Relaxed structures from a DFT study of O on As's site at the As core of the 90° Shockley partial in AlAs (F-43m)

They can include metastable forms and reference structures, such as a clean host or a free molecule. Learned potentials proposed many of the starting structures, and made any amorphous part.

The defect in the dipole's cell (Al288As287O, charge +1), relaxed in r2SCAN:
576
Lattice="19.6482 -19.728 0.0167 22.0094 19.728 -0.0284 0 0 16.0645" pbc="T T T"
Al 22.728 -16.021 0.011
As 22.629 -13.56 0.008
Al 24.912 -12.691 0.006
As 10.984 -10.31 0.007
As 24.894 -10.245 0.009
Al 20.299 -9.456 0.005
Al 27.2 -9.438 0.005
As 20.345 -6.991 0.008
As 27.223 -6.993 0.021
Al 22.667 -6.157 0.01
Al 29.528 -6.206 0.043
Al 8.621 -6.14 0.008
As 8.538 -3.669 0.011
As 22.801 -3.695 0.012
Al 3.818 -2.87 0.002
Al 18.22 -2.882 0.006
Al 25.127 -2.854 0.008
As 18.576 -0.434 0
Al 1.1 0.414 -0.002
Al 20.908 0.423 -0.002
As 28.19 2.837 0.011
As 21.189 2.874 0.008
As 14.351 3.035 -0.008
Al 30.609 3.499 0.024
Al 23.526 3.712 0.011
Al 16.677 3.757 0.005
As 30.653 6.019 0.003
As 16.738 6.198 0.007
As 23.633 6.171 0.007
Al 19.046 7.002 0.004
Al 25.968 6.984 0.011
As 26.002 9.45 -0.002
As 12.149 9.454 -0.009
As 19.062 9.453 0.001
Al 14.443 10.275 0.008
Al 21.367 10.282 -0.007
Al 28.335 10.26 0.002
As 14.4 12.728 0.023
As 21.325 12.741 -0.021
As 28.31 12.734 -0.015
Al 23.633 13.564 -0.022
As 29.595 -3.763 0.063
As 3.448 -0.421 0.069
Al 7.99 0.432 0.06
Al 31.89 -2.986 0.229
Al 14.077 0.638 0.171
As 32.351 -0.582 0.587
Al 11.523 0.649 1.534
As 34.652 -0.612 1.687
As 12.257 -3.61 1.869
Al 39.276 0.418 1.91
As 10.96 2.986 1.939
As 20.03 16.014 1.949
As 16.963 -16.854 1.98
Al 19.277 -16.025 2.001
As 19.166 -13.566 2.007
As 26.06 -13.519 1.997
Al 14.466 -12.786 2.006
Al 21.475 -12.74 2.014
As 14.473 -10.299 2.006
As 21.447 -10.281 2.014
As 28.331 -10.264 2.007
Al 16.809 -9.466 2.013
Al 30.645 -9.509 2.019
Al 9.828 -9.438 2.019
Al 23.752 -9.445 2.019
As 30.64 -7.085 2.029
As 16.859 -6.991 2.018
As 23.785 -6.99 2.021
As 9.841 -6.935 2.013
Al 19.199 -6.171 2.018
Al 26.093 -6.176 2.024
Al 12.19 -6.106 1.952
As 5.044 -3.679 2.016
As 19.336 -3.705 2.025
As 26.186 -3.719 2.026
Al 35.121 -3.021 1.973
Al 14.686 -2.858 1.983
Al 21.681 -2.864 2.019
Al 28.492 -2.925 2.046
As 28.785 -0.471 2.012
As 22.002 -0.412 2.016
Al 4.656 0.425 2.047
Al 17.518 0.423 2.017
Al 24.352 0.432 1.988
As 4.228 2.868 1.996
As 17.752 2.876 2.014
As 24.677 2.88 2.021
Al 34.168 3.555 1.984
Al 20.07 3.707 2.018
Al 27.049 3.68 2.03
Al 6.48 3.765 1.972
Al 13.233 3.834 2.005
As 27.135 6.147 2.018
As 34.139 6.058 1.985
As 20.173 6.164 2.014
As 13.289 6.258 2.01
Al 29.497 6.907 2.02
Al 8.699 7.032 1.966
Al 15.601 7.018 2.011
Al 22.49 6.998 2.015
As 29.519 9.407 2.003
As 15.601 9.459 2.011
As 22.522 9.46 2.004
Al 17.904 10.267 2.004
Al 24.843 10.284 2.005
As 17.859 12.717 1.989
As 24.816 12.751 1.99
Al 20.151 13.556 1.98
Al 27.139 13.579 1.995
Al 22.318 16.851 1.959
As 21.971 19.304 1.959
Al 32.93 -6.298 2.108
Al 7.365 -2.802 2.051
As 15.197 -0.427 2.053
As 31.745 2.74 2.121
As 32.884 -3.878 2.236
As 7.057 -0.346 2.177
Al 31.058 0.355 2.424
As 11.822 -0.421 3.741
Al 35.71 0.399 3.803
Al 11.183 -2.813 3.933
As 38.105 -0.425 3.881
As 20.44 -16.857 4.007
Al 22.738 -16.027 4.024
As 15.673 -13.581 4.008
As 22.625 -13.571 4.022
Al 17.997 -12.752 4.015
Al 24.918 -12.736 4.022
As 10.991 -10.295 4.025
As 17.978 -10.286 4.018
As 24.88 -10.287 4.024
Al 20.299 -9.461 4.022
Al 27.181 -9.483 4.02
Al 13.316 -9.429 4.008
As 20.344 -6.998 4.024
As 27.182 -7.049 4.031
As 13.343 -6.933 3.992
Al 29.498 -6.331 4.036
Al 22.66 -6.162 4.028
Al 15.701 -6.142 4.022
Al 8.685 -6.043 4.027
As 29.483 -3.918 4.032
As 36.279 -3.764 3.996
As 15.806 -3.664 4.031
As 22.787 -3.703 4.031
As 8.712 -3.515 4.033
Al 3.799 -2.877 4.01
Al 18.196 -2.867 4.03
Al 25.107 -2.874 4.033
As 3.468 -0.42 4.016
As 25.389 -0.42 4.028
Al 1.125 0.418 3.975
Al 20.91 0.423 4.048
Al 27.695 0.413 3.976
As 35.442 2.844 3.969
As 14.325 2.889 3.983
As 21.195 2.875 4.03
As 7.555 3.012 4.006
Al 16.629 3.715 4.015
Al 23.534 3.71 4.03
Al 37.784 3.683 3.958
Al 9.834 3.822 3.981
As 16.716 6.168 4.02
As 23.645 6.173 4.023
As 9.849 6.254 3.969
Al 32.989 6.936 4.002
Al 12.146 7.041 4.017
Al 19.028 6.984 4.018
Al 25.982 6.993 4.025
As 19.051 9.437 4.009
As 12.146 9.467 4.026
As 26.023 9.466 4.012
Al 14.465 10.216 4.041
Al 21.356 10.274 4.008
Al 28.363 10.283 4.011
As 21.315 12.734 3.989
As 28.365 12.78 3.997
Al 16.719 13.51 4.007
Al 23.623 13.559 3.991
As 23.504 16.018 3.969
Al 18.876 16.853 3.951
As 18.547 -0.416 4.069
Al 14.094 0.432 4.052
As 28.205 2.838 4.058
Al 30.622 3.602 4.124
As 30.648 6.086 4.068
As 14.45 12.642 4.071
Al 31.701 -3.047 4.236
Al 8.04 0.616 4.281
As 31.187 -0.636 4.777
Al 10.364 0.644 5.382
As 28.906 -0.61 5.845
As 34.831 -0.485 5.87
Al 39.303 0.417 5.897
As 10.97 2.964 5.946
As 16.955 -16.858 5.999
Al 19.274 -16.032 6.016
As 19.164 -13.571 6.026
As 26.059 -13.518 6.046
Al 14.511 -12.741 6.019
Al 21.474 -12.746 6.031
As 14.494 -10.267 6.013
As 21.443 -10.286 6.033
As 28.334 -10.261 6.03
Al 16.826 -9.451 6.024
Al 23.748 -9.453 6.031
Al 9.83 -9.434 6.036
As 16.872 -6.983 6.021
As 23.777 -7 6.037
As 9.844 -6.933 6.032
Al 19.209 -6.166 6.032
Al 26.087 -6.203 6.041
Al 12.191 -6.098 6.019
As 26.166 -3.753 6.047
As 5.014 -3.708 6.012
As 19.346 -3.703 6.031
As 12.253 -3.599 6.023
Al 28.479 -3.029 6.034
Al 21.691 -2.864 6.044
Al 35.135 -2.947 5.994
Al 7.325 -2.827 6.026
As 4.217 2.873 6.025
As 17.733 2.873 6.03
As 24.679 2.886 6.047
Al 20.06 3.702 6.034
Al 27.042 3.691 6.049
Al 34.278 3.678 6.023
Al 6.478 3.766 6.037
Al 13.243 3.773 5.976
As 34.197 6.145 6.01
As 13.284 6.211 6.013
As 20.166 6.161 6.028
As 27.133 6.156 6.042
Al 8.703 7.029 5.992
Al 15.593 6.995 6.033
Al 22.485 6.992 6.027
As 29.515 9.43 6.033
As 22.516 9.454 6.017
Al 17.909 10.247 6.019
Al 24.837 10.275 6.017
As 17.878 12.693 6.004
As 24.802 12.739 6
Al 20.161 13.556 5.997
Al 27.125 13.558 5.997
As 20.045 16.017 5.963
Al 22.333 16.856 5.976
As 22.015 19.314 5.954
Al 30.643 -9.485 6.054
As 30.641 -7.053 6.065
Al 32.949 -6.303 6.092
As 32.923 -3.874 6.147
Al 14.665 -2.837 6.064
As 6.795 -0.415 6.135
As 22.038 -0.415 6.055
Al 4.497 0.415 6.073
Al 17.412 0.426 6.081
Al 24.377 0.437 6.065
Al 29.486 6.94 6.069
As 15.606 9.434 6.053
As 15.013 -0.377 6.16
As 31.947 2.82 6.152
Al 32.619 0.448 6.423
As 10.351 -0.392 7.703
Al 35.986 0.399 7.829
Al 10.863 -2.82 7.947
As 38.288 -0.436 7.944
As 20.434 -16.856 8.03
Al 22.728 -16.021 8.043
As 15.682 -13.568 8.031
As 22.631 -13.559 8.042
Al 18.006 -12.741 8.037
Al 24.915 -12.689 8.039
As 10.99 -10.294 8.047
As 17.982 -10.274 8.037
As 24.899 -10.241 8.042
Al 13.324 -9.455 8.028
Al 20.305 -9.451 8.042
Al 27.206 -9.432 8.037
As 13.371 -6.973 8.008
As 20.35 -6.986 8.044
Al 15.722 -6.167 8.034
Al 22.672 -6.153 8.05
Al 8.62 -6.138 8.041
As 36.3 -3.801 7.976
As 8.535 -3.667 8.044
As 15.859 -3.701 8.034
Al 3.817 -2.87 8.033
Al 18.227 -2.877 8.047
As 18.592 -0.429 8.044
As 25.62 -0.416 8.012
Al 1.099 0.415 8.034
Al 28.031 0.406 8.03
As 28.255 2.847 8.04
As 35.475 2.824 8.017
As 7.63 2.892 8.022
As 21.192 2.876 8.044
As 14.35 3.035 8.026
Al 37.798 3.696 7.999
Al 9.866 3.806 7.952
Al 16.675 3.76 8.04
As 9.85 6.24 7.997
As 16.736 6.2 8.044
As 23.633 6.171 8.041
Al 32.989 6.937 8.029
Al 12.152 7.021 8.023
Al 19.044 7.005 8.037
Al 25.968 6.981 8.047
As 26.001 9.449 8.03
As 12.15 9.456 8.04
As 19.06 9.455 8.034
Al 21.365 10.284 8.025
Al 28.332 10.267 8.034
As 21.323 12.744 8.011
As 28.307 12.74 8.016
Al 16.727 13.485 8.009
Al 23.632 13.566 8.01
As 23.516 16.026 7.992
Al 18.899 16.829 7.978
As 27.235 -6.982 8.05
Al 29.545 -6.187 8.067
As 22.812 -3.689 8.053
As 29.62 -3.726 8.077
Al 25.144 -2.856 8.059
As 3.448 -0.42 8.104
Al 7.984 0.432 8.092
Al 20.931 0.422 8.057
Al 23.529 3.711 8.05
As 30.664 6.053 8.077
Al 14.456 10.244 8.064
As 14.43 12.686 8.103
Al 31.958 -3.032 8.208
Al 14.074 0.639 8.204
Al 30.668 3.546 8.162
As 32.54 -0.639 8.679
Al 11.518 0.649 9.566
As 34.822 -0.63 9.715
As 12.256 -3.609 9.902
As 16.98 -16.85 10.028
Al 19.29 -16.019 10.041
As 19.174 -13.56 10.045
As 26.065 -13.508 10.032
Al 14.472 -12.789 10.042
Al 21.484 -12.733 10.05
As 14.477 -10.3 10.04
As 21.458 -10.272 10.049
As 28.339 -10.241 10.043
Al 16.813 -9.463 10.047
As 9.841 -6.93 10.048
Al 12.19 -6.103 9.987
As 5.041 -3.675 10.049
Al 35.184 -3.053 10
Al 14.685 -2.857 10.016
Al 17.515 0.425 10.049
Al 24.468 0.418 10.049
Al 39.312 0.425 9.991
As 4.23 2.873 10.03
As 17.75 2.877 10.046
As 24.693 2.875 10.048
As 10.958 2.987 9.973
Al 34.184 3.537 10.045
Al 20.068 3.712 10.049
Al 6.482 3.774 10.006
Al 13.232 3.834 10.039
As 34.148 6.045 10.023
As 27.139 6.136 10.048
As 20.171 6.169 10.045
As 13.29 6.257 10.047
Al 8.703 7.05 10.001
Al 22.487 7.002 10.046
As 29.514 9.43 10.04
As 22.521 9.464 10.036
Al 17.909 10.264 10.044
Al 24.841 10.287 10.036
As 17.869 12.713 10.035
As 24.814 12.754 10.022
Al 20.159 13.552 10.021
Al 27.137 13.583 10.027
As 20.042 16.009 9.999
Al 22.328 16.85 10.002
As 21.996 19.305 10.013
Al 30.647 -9.469 10.06
Al 9.828 -9.431 10.057
Al 23.763 -9.433 10.054
As 16.866 -6.987 10.053
As 23.805 -6.977 10.056
As 30.643 -7.032 10.075
Al 19.207 -6.165 10.054
Al 26.115 -6.156 10.059
As 19.354 -3.698 10.062
As 26.226 -3.701 10.067
Al 21.705 -2.856 10.064
Al 28.536 -2.897 10.093
Al 7.363 -2.801 10.084
As 28.974 -0.466 10.117
As 15.194 -0.426 10.086
As 22.081 -0.408 10.056
Al 4.654 0.428 10.083
Al 27.063 3.661 10.067
Al 29.487 6.939 10.066
Al 15.603 7.013 10.055
As 15.608 9.453 10.069
Al 32.937 -6.262 10.154
As 7.055 -0.344 10.212
As 31.791 2.631 10.225
As 32.916 -3.825 10.27
Al 31.314 0.146 10.62
As 11.819 -0.421 11.772
As 38.093 -0.432 11.937
Al 35.686 0.364 11.909
As 20.452 -16.85 12.048
As 15.672 -13.585 12.045
Al 13.314 -9.435 12.041
As 13.343 -6.937 12.024
Al 3.801 -2.875 12.048
Al 11.182 -2.813 11.965
Al 1.134 0.423 12.029
As 35.462 2.816 12.013
As 14.326 2.888 12.015
As 7.558 3.016 12.039
Al 16.629 3.713 12.049
Al 37.789 3.68 12.003
Al 9.835 3.83 12.012
As 23.643 6.173 12.049
As 9.851 6.264 12.001
Al 32.986 6.925 12.036
Al 12.147 7.053 12.048
As 19.054 9.438 12.048
As 26.021 9.466 12.04
Al 21.359 10.275 12.044
Al 28.356 10.296 12.045
As 21.319 12.734 12.03
As 28.362 12.79 12.031
Al 23.626 13.559 12.028
As 23.506 16.019 12.012
Al 18.878 16.849 11.999
Al 22.748 -16.014 12.06
As 22.64 -13.555 12.057
Al 17.997 -12.75 12.051
Al 24.932 -12.709 12.056
As 10.991 -10.304 12.057
As 17.982 -10.284 12.051
As 24.909 -10.253 12.058
Al 20.305 -9.454 12.056
Al 27.209 -9.423 12.055
As 20.359 -6.991 12.057
As 27.24 -6.971 12.066
Al 29.55 -6.176 12.08
Al 15.7 -6.144 12.054
Al 22.679 -6.149 12.064
Al 8.684 -6.04 12.06
As 36.281 -3.768 12.057
As 15.807 -3.666 12.062
As 22.829 -3.69 12.068
As 29.615 -3.722 12.094
As 8.711 -3.513 12.066
Al 18.197 -2.867 12.059
Al 25.16 -2.852 12.088
O 31.793 -0.779 12.149
As 3.474 -0.418 12.058
As 18.554 -0.416 12.091
As 25.552 -0.409 12.093
Al 14.09 0.431 12.082
Al 20.921 0.422 12.061
As 28.209 2.84 12.095
As 21.195 2.876 12.054
Al 30.605 3.605 12.148
Al 23.536 3.709 12.055
As 30.646 6.089 12.085
As 16.72 6.165 12.058
Al 19.029 6.985 12.053
Al 25.979 6.992 12.05
As 12.147 9.483 12.056
Al 14.459 10.246 12.082
As 14.438 12.681 12.123
Al 16.721 13.513 12.05
Al 31.805 -2.656 12.154
Al 27.936 0.378 12.175
Al 8.042 0.62 12.313
Al 10.366 0.647 13.414
As 34.566 -0.488 13.878
Al 32.005 0.061 13.874
As 16.96 -16.859 14.039
As 14.478 -10.297 14.044
Al 12.189 -6.101 14.05
As 5.018 -3.707 14.048
Al 35.092 -2.901 14.023
Al 39.276 0.412 13.952
As 10.971 2.967 13.976
Al 34.191 3.563 14.026
Al 13.245 3.774 14.006
As 34.156 6.063 14.035
As 13.287 6.212 14.04
Al 8.707 7.043 14.022
As 22.519 9.452 14.05
Al 24.839 10.273 14.048
As 17.875 12.699 14.048
As 24.806 12.737 14.034
Al 20.159 13.558 14.035
Al 27.127 13.56 14.034
As 20.039 16.019 14.011
Al 22.327 16.857 14.017
As 21.997 19.315 13.996
Al 19.277 -16.028 14.053
As 19.167 -13.566 14.059
As 26.064 -13.509 14.077
Al 14.474 -12.782 14.051
Al 21.479 -12.737 14.063
As 21.456 -10.274 14.064
As 28.339 -10.245 14.06
Al 16.812 -9.467 14.055
Al 30.644 -9.458 14.078
Al 9.828 -9.437 14.065
Al 23.762 -9.431 14.062
As 16.866 -6.995 14.051
As 23.81 -6.973 14.07
As 30.631 -7.023 14.091
As 9.842 -6.936 14.063
Al 19.205 -6.172 14.06
Al 32.899 -6.177 14.096
Al 26.124 -6.146 14.077
As 19.345 -3.708 14.057
As 26.262 -3.691 14.091
As 32.829 -3.71 14.137
As 12.252 -3.602 14.053
Al 21.69 -2.866 14.065
Al 7.328 -2.826 14.06
Al 14.663 -2.839 14.092
Al 28.578 -2.844 14.11
As 29.235 -0.464 14.126
As 22.032 -0.416 14.064
Al 4.506 0.418 14.109
Al 17.408 0.424 14.102
Al 24.372 0.43 14.062
As 31.851 2.607 14.069
As 4.224 2.877 14.06
As 17.735 2.87 14.06
As 24.668 2.884 14.069
Al 20.062 3.701 14.061
Al 27.028 3.697 14.077
Al 6.483 3.773 14.07
As 20.168 6.16 14.06
As 27.126 6.161 14.067
Al 29.48 6.944 14.084
Al 15.593 7 14.064
Al 22.487 6.991 14.057
As 15.605 9.443 14.082
As 29.512 9.433 14.058
Al 17.91 10.253 14.056
As 6.802 -0.414 14.168
As 15.01 -0.379 14.188
As 10.356 -0.392 15.734
Al 35.799 0.366 15.831
As 13.366 -6.982 16.037
As 36.25 -3.777 16.011
Al 10.865 -2.821 15.979
As 38.161 -0.431 15.953
Al 27.886 0.388 15.996
As 35.436 2.812 16.029
Al 37.764 3.683 16.019
Al 9.868 3.806 15.982
As 9.852 6.24 16.024
Al 32.974 6.915 16.042
Al 12.154 7.021 16.047
Al 16.705 13.51 16.038
As 23.518 16.024 16.024
Al 18.857 16.843 16.006
As 20.436 -16.857 16.062
As 15.666 -13.579 16.06
Al 17.993 -12.748 16.065
As 17.975 -10.281 16.067
Al 13.316 -9.465 16.055
Al 15.716 -6.173 16.063
As 15.853 -3.706 16.062
As 25.504 -0.41 16.052
As 7.633 2.892 16.053
